DFT results

Within mBEEF, HfMnIr2Co2Ga2 (space group P-4m2) is found to have an average DOS within approximately ±0.2 eV of the Fermi level of 0.212 states/eV per atom, a degree of spin polarisation around E_F of 55.14 % and a maximum site-projected spin moment of 3.292 μ_B.
Within HLE17, C8H2F4Se4 (space group C2/m) (at 4.5 GPa) is found to have a theoretical band gap of 1.51 eV.
ZrTiIr4Cu2 (space group P4/mmm) (at 2 GPa) was studied in r2SCAN, where its theoretical band gap equals 0.00 eV.
Within GW (G0W0 from HSE06), CaAg2S2 (space group P-3m1) (at 10 GPa) is found to have a theoretical band gap of 2.28 eV.
Within PET-OMat-S (machine-learned potential), Au4Bi3Sb (space group I4/mmm) is found to have a G_VRH of 15.09 GPa, a Hill Young's modulus E_H of 42.40 GPa, a single-crystal elastic constant C11 of 142.7 GPa, a single-crystal elastic constant C12 of 39.57 GPa, a single-crystal elastic constant C13 of 40.05 GPa and a single-crystal elastic constant C33 of 145.2 GPa.
Within PBEsol+DMFT, TiSn3SSe7 (space group P3m1) (at 4 GPa) is found to have a max. long-lived d moment (PM state) of 0.044 μ_B and a max. d-shell μ_inst of 1.452 μ_B.
SrRh2O6 (space group P-31m) was studied in MACE-MPA-0 (machine-learned potential) (remark: without LO-TO splitting), where its highest optical phonon frequency at Γ equals 572 cm^-1.
Within r2SCAN, TiCoCu (space group I4mm) (at 7.5 GPa) is found to have an average DOS within approximately ±0.2 eV of the Fermi level of 0.603 states/eV per atom, an average band velocity magnitude at E_F of 2.681 10⁵ m/s, a degree of spin polarisation around E_F of -46.45 % and a maximum site-projected spin moment of 1.171 μ_B.
Within r2SCAN, La2Pd6In (space group P-3m1) is found to have an average volume per atom of 20.1 Å^3/atom.
Within PBEsol, Y2Pt4ZnGa3 (space group P-4m2) is found to have an average volume per atom of 17.9 Å^3/atom.
CdHgBe2S4 (space group I-42m) was studied in r2SCAN, where its calculated density equals 4.899 g/cm^3, its average nearest-neighbour interatomic distance equals 2.253 Å, its cell length a equals 5.246 Å, its lattice parameter c equals 11.31 Å and its mean Be-site bond distance (CN = 4) equals 2.161 Å.
MgSiO3 post-perovskite was studied in r2SCAN, where its median photon energy of the optical transitions equals 14.44 eV.